Calculated properties

compound & space group & system & theory & electron affinity [eV] \\
\hline
ScSe$_2$ & P$\bar{1}$ & ultrathin sheet, 2 ML & rVV10 & 4.9 \\